Q: What does r2SCAN give for Li2ZnSiS4 (I-4)?
A: The theoretical density is 2.53 g/cm³, the E$_{hull}$ (compound itself excluded from the hull) is -24 meV per atom and the crystal binding energy relative to isolated atoms is 3.80 eV atom⁻¹.

Task: estimate the r²SCAN+rVV10 result for CaTaO$_{4}$ (No. 2).
Answer: theoretical density 5.67 g/cm³, E$_{hull}$ (compound itself excluded from the hull) 92 meV per atom and crystal binding energy relative to isolated atoms 6.64 eV atom⁻¹

Q: What does r2SCAN give for Mg14CdSn (P-6m2)?
A: The theoretical density is 2.66 g/cm³, the E$_{hull}$ (compound itself excluded from the hull) is 33 meV per atom, the crystal binding energy relative to isolated atoms is 1.80 eV atom⁻¹ and the electronic DOS g(E$_{F}$) is 0.38 per eV per atom.

Task: estimate the r2SCAN result for Co3CuN (Pm-3m).
Answer: theoretical density 8.19 g/cm³, E$_{hull}$ (compound itself excluded from the hull) 51 meV per atom, crystal binding energy relative to isolated atoms 4.52 eV atom⁻¹ and electronic DOS g(E$_{F}$) 0.34 per eV per atom

Q: What does r²SCAN+U give for Sr$_{11}$LaFe$_{6}$Mo$_{6}$O$_{36}$ (No. 1)?
A: The theoretical density is 5.78 g/cm³ and the E$_{hull}$ (compound itself excluded from the hull) is 5 meV per atom.

Task: estimate the r2SCAN result for Dy2 N1 Pb1 (P63/mmc, No. 194).
Answer: theoretical density 10.77 g/cm³, E$_{hull}$ (compound itself excluded from the hull) 43 meV per atom and electronic DOS g(E$_{F}$) 0.27 per eV per atom

Q: What does r²SCAN+rVV10 give for KAuS (No. 63)?
A: The theoretical density is 5.65 g/cm³, the E$_{hull}$ (compound itself excluded from the hull) is -22 meV per atom and the crystal binding energy relative to isolated atoms is 3.45 eV atom⁻¹.

Task: estimate the r2SCAN result for CrRh$_{5}$ (No. 65).
Answer: theoretical density 11.52 g/cm³, E$_{hull}$ (compound itself excluded from the hull) 1 meV per atom, crystal binding energy relative to isolated atoms 5.22 eV atom⁻¹ and electronic DOS g(E$_{F}$) 0.97 per eV per atom

Task: estimate the r2SCAN result for Al$_{2}$CS (No. 122).
Answer: theoretical density 2.67 g/cm³, E$_{hull}$ (compound itself excluded from the hull) -23 meV per atom and crystal binding energy relative to isolated atoms 5.16 eV atom⁻¹

Q: What does r2SCAN give for ZnIn$_{2}$SnP$_{4}$ (No. 82)?
A: The theoretical density is 4.62 g/cm³, the E$_{hull}$ (compound itself excluded from the hull) is 3 meV per atom and the crystal binding energy relative to isolated atoms is 3.21 eV atom⁻¹.

Task: estimate the r2SCAN result for cubic antiperovskite La$_{3}$AlN.
Answer: theoretical density 5.74 g/cm³, E$_{hull}$ (compound itself excluded from the hull) -64 meV per atom, crystal binding energy relative to isolated atoms 4.92 eV atom⁻¹ and electronic DOS g(E$_{F}$) 0.46 per eV per atom

Task: estimate the r2SCAN result for MgPd$_{2}$Ag (No. 225).
Answer: theoretical density 9.04 g/cm³, E$_{hull}$ (compound itself excluded from the hull) 9 meV per atom, crystal binding energy relative to isolated atoms 3.63 eV atom⁻¹ and electronic DOS g(E$_{F}$) 0.17 per eV per atom